DFT results

formula & symmetry & case & method & remark & result \\
\hline
an extra Cu atom in amorphous InGaZnO4 & - & charge +2, mean over cells & DD-PBE0 on r²SCAN geometries & not checked against measurements; a learned potential made the glass; a saddle is unconfirmed & activation barrier for moving 10 Å from the ground-state site 2.28 eV \\
InGaZnO4 & P2/m & Mg on Zn's site next to interstitial F, Ga and Zn ordered in rows, charge 0, spin 1/2, about C1 symmetry, nucleus: O with 1 Ga at 1.88 Å and 2 Zn at 1.97 to 2.02 Å, 2.27 Å from the atom with the most spin & r²SCAN on HSE06 geometries & a lower, rearranged state exists & ¹⁷O quadrupolar coupling constant CQ -4.24 MHz; spin density integrated over the atom's Voronoi cell 0.322 electrons \\
CsCl-structure RhAl(110) / 7-plane N-terminated rock-salt TiN(111) / CsCl-structure RhAl(110) & - & layers given from bottom to top, coincidence supercell of 6:10:6 surface cells, strain ≤ 1.7%, close-packed directions rotated by 19° then 19° from one crystal to the next & r²SCAN + Landauer transport & this method missed its lab check on sharp joins of pure metals; an idealized interface & ASR (area-specific resistance) 5.57 fΩ m²; mean electron reflection probability 69.3 %; Landauer G/A 0.1245 ×10¹⁵ S/m² \\
hydrogen-passivated silicon (001) 2×1 surface at +3.0% strain parallel to the surface & - & neutral Al atom on Si's site, 2.51 nm² slab cell & HSE06-D3(BJ)//r²SCAN+rVV10 & r2SCAN+rVV10 missed its lab check; its electronic state is in doubt & energy change on moving the atom from the ninth layer to the top layer 0.21 eV; segregation energy from layer 9 to layer 2, negative if favorable 0.05 eV; energy change on moving the atom from the ninth to the third layer, between dimer rows -0.22 eV; ΔE_seg (L9 → L3, sub-dimer-row site), <0 favourable 0.23 eV; segregation energy from the ninth to the fourth atomic layer (between the dimer rows), negative if favourable -0.10 eV; E(layer 4, under a dimer row) − E(layer 9) 0.16 eV \\
O-vacancy defect in a-In-Ga-Zn-O of metal composition In:Ga:Zn = 3:1:2 (atomic) & - & mean over O[3In+1Ga] environments & r2SCAN meta-GGA & a learned potential made the glass; not checked against measurements & energy relative to the average O site, charge +2 -0.03 eV \\
gas-phase CH2(SiCl3)2 fragmentation yielding SiCl3CH2 and SiCl3 & - & parent molecule: bis(trichlorosilyl)methane & PBE0-D3(BJ)//ωB97X-D3(BJ) & not checked against measurements & bond dissociation energy at 0 K 3.81 eV \\
amorphous SiO2 with 4.1 OH per nm² & - & reaction O-H* + Ru(tmm)(CO)3 → O-Ru(CO)3(tmm·H)* (Ru(tmm)(CO)3 = tricarbonyl(trimethylenemethane)ruthenium) at a full inhibitor layer of CF3COOH (bound by CF3COOH + OH* → C2O2F3* + H2O; 3.4 per nm²), 1.45 nm² cell, gas at 10 Pa & transition-state theory on HSE06-D3(BJ)//r²SCAN+rVV10 & not checked against measurements; a higher saddle may lie on the way; from a constrained structure, not a true saddle; one patch of a glass that a learned potential made; the slab has a lower form; with estimated vibrations & base-10 logarithm of the unimolecular rate constant from the adsorbed state in s⁻¹ at 250 °C -7.8 \\
defect complex of an oxygen vacancy and an added nitrogen atom near the a-Al2O3/a-InGaZnO4 heterointerface & - & z = 2.4 Å into amorphous InGaZnO4, with z = 0 at interface 1 & r2SCAN meta-GGA & one site in one model; the glass itself may hold the carrier; a nearby site is lower; a lower state of another sort isn't counted; includes a wider rearrangement of the stack; the same calculation in HSE06 missed its lab check & ε(+2/+1) − E_VBM, a-InGaZnO4 0.83 eV \\
zinc-blende SiGe & F-43m & Ir on Si's site, an ordered alloy, charge +1, atom: Ge with 1 Ir at 2.39 Å and 3 Si at 2.42 Å, 2.4 Å from the defect & PBEsol ΔSCF on r²SCAN geometries & such values missed their lab check; one k-point can split like atoms by about 0.3 eV; less sure, as charge may have moved towards the hole & Ge 2p core-electron binding energy shift (ΔCEBE) relative to the pristine lattice 0.19 eV \\
gas-phase dissociative electron attachment e⁻ + YH(OMe)2 → Y(OMe)2⁻ + H & - & - & CCSD(T)//ωB97X-D3(BJ) & not checked against measurements & thermochemical reaction threshold ΔE(0 K) 1.99 eV \\
O⁻ production by DEA to gas-phase WOBr4 with WBr4 as the neutral fragment & - & - & ωB97M-V//ωB97X-D3(BJ) & not checked against measurements; unsure, as CCSD(T) disagrees & thermochemical reaction threshold ΔE(0 K) 4.15 eV \\
interstitial Ni inside the layer in free-standing monolayer 1T-PtSe2 & - & - & r²SCAN+rVV10 & such values missed their lab check & (0/1−) level relative to the valence band maximum 1.27 eV; (0/1−) level's depth below the conduction band minimum 0.30 eV; charge-state transition energy E(0/-1) on the absolute vacuum scale -4.68 eV \\